We ran r²SCAN on CaLa2SnO6 (R3) and found that its bulk elastic modulus is 105 GPa.
We ran r²SCAN+rVV10 on monoclinic AgSb2Se4 (C2/m) and found that its bulk elastic modulus is 44 GPa.
When tetragonal SrAg2GeSi (I4mm) is calculated with r²SCAN, the bulk elastic modulus is 73 GPa.
We ran r²SCAN on TiCu8 (I4/mmm) and found that its bulk elastic modulus is 157 GPa.